Computed values

We ran the study of a defect (r2SCAN, against HSE06's band edges, with one trapped carrier's self-interaction removed) on V on Si's site in 3C-SiC in F-43m and found that its formation energy of the defect with the Fermi level at mid-gap, under growth conditions that favour it is 2.32 eV. We ran the study of a defect (r2SCAN, against HSE06's band edges, with one trapped carrier's self-interaction removed) on Ta(Zr) in monoclinic O2Zr in P21/c, no. 14 and found that its formation energy of the defect with the Fermi level at mid-gap, under growth conditions that favour it is -1.17 eV. We ran the study of a defect (r2SCAN+rVV10, against HSE06's band edges, with one trapped carrier's self-interaction removed) on N on Se's site in Mg2TeSe in R3m and found that its formation energy of the defect with the Fermi level at mid-gap, under growth conditions that favour it is 1.32 eV. When P(S) in Ge4S3Se in P-1, no. 2 is calculated with the study of a defect (r2SCAN+rVV10, against HSE06's band edges), the formation energy of the defect with the Fermi level at mid-gap, under growth conditions that favour it is 0.35 eV. When Ag(i) in O15Pb5Ti3Zr2 in Pmm2, no. 25 is calculated with the study of a defect (r2SCAN, against HSE06's band edges), the formation energy of the defect with the Fermi level at mid-gap, under growth conditions that favour it is 2.18 eV and the ΔEf of the interstitial (EF at mid-gap, μ of the pure element) is 2.18 eV. When Cd(Sc) in Ba5O14Sc6 in Cmc21, no. 36 is calculated with the study of a defect (r2SCAN, against HSE06's band edges, with one trapped carrier's self-interaction removed), the formation energy of the defect with the Fermi level at mid-gap, under growth conditions that favour it is -0.18 eV. We ran the study of a defect (r2SCAN+rVV10, against HSE06's band edges) on Bi(Te) in Ag2CdSe3SiTe in Cm, no. 8 and found that its formation energy of the defect with the Fermi level at mid-gap, under growth conditions that favour it is 1.51 eV. We ran the study of a defect (r2SCAN+rVV10, against HSE06's band edges) on interstitial Na in AgCuIn2Te2Se2 in C2 and found that its formation energy of the defect with the Fermi level at mid-gap, under growth conditions that favour it is 1.02 eV and its ΔEf of the interstitial (EF at mid-gap, μ of the pure element) is -0.91 eV. When Ni(Cu) in Cu2Ga2STe3 in C2, no. 5 is calculated with the study of a defect (r2SCAN+rVV10, against HSE06's band edges), the formation energy of the defect with the Fermi level at mid-gap, under growth conditions that favour it is 0.57 eV. When vanadium at the gallium position in AlGaSb2 in R3m, no. 160 is calculated with the study of a defect (r2SCAN, against HSE06's band edges), the formation energy of the defect with the Fermi level at mid-gap, under growth conditions that favour it is 1.23 eV and the defect formation energy at mid-gap on the lowest-energy site under the most favorable growth conditions is 1.23 eV. When Ni(B) in AgBHg2S4 in Pmn21, no. 31 is calculated with the study of a defect (r2SCAN, against HSE06's band edges), the formation energy of the defect with the Fermi level at mid-gap, under growth conditions that favour it is 0.93 eV and the defect formation energy at mid-gap on the lowest-energy site under the most favorable growth conditions is 0.93 eV. When Cu(Al) in Al3InP4 in P-43m, no. 215 is calculated with the study of a defect (r2SCAN, against HSE06's band edges, with one trapped carrier's self-interaction removed), the formation energy of the defect with the Fermi level at mid-gap, under growth conditions that favour it is 1.37 eV. When Br(N) in MoN2 in P-6m2, no. 187 is calculated with the study of a defect (r2SCAN, against HSE06's band edges), the formation energy of the defect with the Fermi level at mid-gap, under growth conditions that favour it is 9.36 eV. We ran the study of a defect (r2SCAN, against HSE06's band edges) on F(i) in Al2Cu2SSe3 in C2, no. 5 and found that its formation energy of the defect with the Fermi level at mid-gap, under growth conditions that favour it is 0.92 eV and its ΔEf of the interstitial (EF at mid-gap, μ of the pure element) is -3.38 eV. We ran the study of a defect (r2SCAN+rVV10, against HSE06's band edges) on Co(i) in IPb2Sb in R-3m, no. 166 and found that its formation energy of the defect with the Fermi level at mid-gap, under growth conditions that favour it is 1.81 eV and its ΔEf of the interstitial (EF at mid-gap, μ of the pure element) is 1.81 eV. We ran the study of a defect (r2SCAN+rVV10, against HSE06's band edges) on N(O) in KNaO in P4/nmm, no. 129 and found that its formation energy of the defect with the Fermi level at mid-gap, under growth conditions that favour it is 2.52 eV. When Cl(i) in Ag3Ge5P6 in I-43m, no. 217 is calculated with the study of a defect (r2SCAN, against HSE06's band edges), the formation energy of the defect with the Fermi level at mid-gap, under growth conditions that favour it is 2.15 eV and the ΔEf of the interstitial (EF at mid-gap, μ of the pure element) is 0.61 eV. When Ga(Ti) in geikielite (MgO3Ti) in R-3, no. 148 is calculated with the study of a defect (r2SCAN, against HSE06's band edges, with one trapped carrier's self-interaction removed), the formation energy of the defect with the Fermi level at mid-gap, under growth conditions that favour it is 0.68 eV. When Ta(i) in thoreaulite (O6SnTa2) is calculated with the study of a defect (r2SCAN, against HSE06's band edges), the formation energy of the defect with the Fermi level at mid-gap, under growth conditions that favour it is 3.63 eV, the ΔEf of the interstitial (EF at mid-gap, μ of the pure element) is 0.45 eV and the defect formation energy at mid-gap on the lowest-energy site under the most favorable growth conditions is 3.63 eV. When Co(i) in AgCu3In4Te8 in P1, no. 1 is calculated with the study of a defect (r2SCAN+rVV10, against HSE06's band edges), the formation energy of the defect with the Fermi level at mid-gap, under growth conditions that favour it is 1.76 eV and the ΔEf of the interstitial (EF at mid-gap, μ of the pure element) is 1.76 eV. When Zn on Sc's site in La3Sc5O12 in Ia-3d is calculated with the study of a defect (r2SCAN, against HSE06's band edges, with one trapped carrier's self-interaction removed), the formation energy of the defect with the Fermi level at mid-gap, under growth conditions that favour it is -0.48 eV. When Al(i) in MgS3Zn2 in Cmc21, no. 36 is calculated with the study of a defect (r2SCAN, against HSE06's band edges), the formation energy of the defect with the Fermi level at mid-gap, under growth conditions that favour it is 3.16 eV and the ΔEf of the interstitial (EF at mid-gap, μ of the pure element) is 2.87 eV. We ran the study of a defect (r2SCAN, against HSE06's band edges, with one trapped carrier's self-interaction removed) on Cu(i) in LuO9Ta3 in P21/m, no. 11 and found that its formation energy of the defect with the Fermi level at mid-gap, under growth conditions that favour it is 0.14 eV and its ΔEf of the interstitial (EF at mid-gap, μ of the pure element) is 0.14 eV. We ran the study of a defect (r2SCAN, against HSE06's band edges) on N(i) in orthorhombic BaO3Ti and found that its formation energy of the defect with the Fermi level at mid-gap, under growth conditions that favour it is 5.79 eV and its ΔEf of the interstitial (EF at mid-gap, μ of the pure element) is 4.76 eV. We ran the study of a defect (r2SCAN, against HSE06's band edges) on interstitial Cl in BeSnP2 in I-42d and found that its formation energy of the defect with the Fermi level at mid-gap, under growth conditions that favour it is 3.68 eV and its ΔEf of the interstitial (EF at mid-gap, μ of the pure element) is 1.69 eV. When P(i) in orthorhombic CaGeO3 perovskite is calculated with the study of a defect (r2SCAN, against HSE06's band edges), the formation energy of the defect with the Fermi level at mid-gap, under growth conditions that favour it is 4.89 eV and the ΔEf of the interstitial (EF at mid-gap, μ of the pure element) is 1.98 eV. We ran the study of a defect (r2SCAN, against HSE06's band edges) on Ni(i) in BiLaO3 in R3c, no. 161 and found that its formation energy of the defect with the Fermi level at mid-gap, under growth conditions that favour it is 2.00 eV and its ΔEf of the interstitial (EF at mid-gap, μ of the pure element) is 1.96 eV. When Ti on Sn's site in Cd2SnSiP4 in I-4 is calculated with the study of a defect (r2SCAN, against HSE06's band edges), the formation energy of the defect with the Fermi level at mid-gap, under growth conditions that favour it is 1.24 eV and the defect formation energy at mid-gap on the lowest-energy site under the most favorable growth conditions is 1.24 eV. When Ru(Pt) in Br6PbPt in C2/c, no. 15 is calculated with the study of a defect (r2SCAN+rVV10, against HSE06's band edges), the formation energy of the defect with the Fermi level at mid-gap, under growth conditions that favour it is 0.40 eV. When Cl on O's site in BaSr2O3 in P-3m1 is calculated with the study of a defect (r2SCAN, against HSE06's band edges), the formation energy of the defect with the Fermi level at mid-gap, under growth conditions that favour it is -0.18 eV. We ran the study of a defect (r2SCAN+rVV10, against HSE06's band edges) on Na(i) in CdGaSbTe in R3m, no. 160 and found that its formation energy of the defect with the Fermi level at mid-gap, under growth conditions that favour it is 0.49 eV and its ΔEf of the interstitial (EF at mid-gap, μ of the pure element) is -0.71 eV. When Cu(i) in Ag3S2SbSe2 in C2, no. 5 is calculated with the study of a defect (r2SCAN+rVV10, against HSE06's band edges), the formation energy of the defect with the Fermi level at mid-gap, under growth conditions that favour it is 0.68 eV and the ΔEf of the interstitial (EF at mid-gap, μ of the pure element) is 0.16 eV.